Simulation summary

- ordered Zr0.25Ti0.75O2 [P1, No. 1]: DFT-PBE (remark: doubtful) hole mass (harmonic mean over directions) 2.856 m_e
- AgLi3H8N4 [I-4, No. 82], +3% biaxial strain in the (001) plane: DFT-PBEsol (remark: doubtful) hole mass (harmonic mean over directions) 2.551 m_e
- Ba2YInSe5 [Cmc21], +4.5% biaxial strain in the (001) plane, other dimensions held: DFT (r2SCAN) hole mass (harmonic mean over directions) 0.617 m_e, mean in-plane stress, positive in tension 3.224 GPa
- LiScBi2O7 [C2, No. 5]: DFT (LDA) (remark: doubtful) hole mass (harmonic mean over directions) 2.029 m_e
- 2H-YCuO2 [P6_3/mmc, No. 194], at 6 GPa: r²SCAN+rVV10 (remark: doubtful) hole mass (harmonic mean over directions) 4.591 m_e
- CdZn5STe5 [P3m1, No. 156]: DFT-PBE hole mass (harmonic mean over directions) 0.296 m_e
- KLaHfTiO6 [Pmm2, No. 25], +1.2% biaxial strain in the (100) plane: DFT-PBEsol (remark: doubtful) hole mass (harmonic mean over directions) 1.721 m_e
- K3InCl6 [Fm-3m], at 3 GPa: DFT (LDA) (remark: doubtful) hole mass (harmonic mean over directions) 1.569 m_e
- α-PbF2 [Pnma, No. 62], -1% biaxial strain in the (010) plane: DFT-PBE hole mass (harmonic mean over directions) 1.604 m_e
- Zn5S3Se2 [R3m]: DFT-PBEsol hole mass (harmonic mean over directions) 0.349 m_e
- Sc4YB2N7 [Cm, No. 8]: DFT-PBE hole mass (harmonic mean over directions) 0.904 m_e
- Cs2SiCl2F4 [I4/mmm, No. 139], -0.5% biaxial strain in the (110) plane: DFT-PBEsol hole mass (harmonic mean over directions) 2.008 m_e, energy relative to the unstrained cell 0.212 meV/atom, mean in-plane stress, positive in tension -0.088 GPa
- MgZn3S2Se2 [P3m1], +3% uniaxial strain along [1-100]: DFT-PBEsol hole mass (harmonic mean over directions) 0.403 m_e, energy relative to the unstrained cell 4.233 meV/atom, uniaxial stress, positive in tension 2.181 GPa
- LuScInN3 [Imm2, No. 44]: DFT-PBE hole mass (harmonic mean over directions) 0.626 m_e
- SrCaSi [Pnma, No. 62], +2% biaxial strain in the (001) plane: DFT-PBEsol hole mass (harmonic mean over directions) 0.452 m_e, energy relative to the unstrained cell 4.344 meV/atom, mean in-plane stress, positive in tension 1.180 GPa
- ScGaAlN3 [P3m1]: MS2 hole mass (harmonic mean over directions) 0.681 m_e
- GeSn2N4 [P2_1/m, No. 11], -2% uniaxial strain along [001]: AM05 (remark: doubtful) hole mass (harmonic mean over directions) 7.045 m_e
- YSc2Ga2N5 [R-3m, No. 166]: DFT-PBEsol hole mass (harmonic mean over directions) 0.629 m_e, shear modulus (Hill average) 90.01 GPa, Young's modulus (Hill average) 235.4 GPa, elastic constant C11 377.5 GPa, elastic constant C12 138.7 GPa
- Ta3NbN4O4 [Cm, No. 8], +1% biaxial strain in the (001) plane: DFT-PBEsol (remark: doubtful) hole mass (harmonic mean over directions) 1.224 m_e
- Cs2Tl2I3Cl3 [R3m], -1% biaxial strain in the (0001) plane: DFT (LDA) hole mass (harmonic mean over directions) 0.642 m_e
- ordered Sn0.5Si0.5O2 [P-6m2, No. 187]: RPBE (remark: doubtful) hole mass (harmonic mean over directions) 5.538 m_e
- ordered WSe1.75Te0.25 [Cm, No. 8], +1.2% biaxial strain in the (100) plane: DFT (LDA) hole mass (harmonic mean over directions) 0.843 m_e
- TlKAs2F12 [P-1, No. 2]: DFT-PBEsol (remark: doubtful) hole mass (harmonic mean over directions) 6.339 m_e
- NaLiNb2O6 [R3, No. 146], -1.6% uniaxial strain along [0001]: DFT (r2SCAN) hole mass (harmonic mean over directions) 2.806 m_e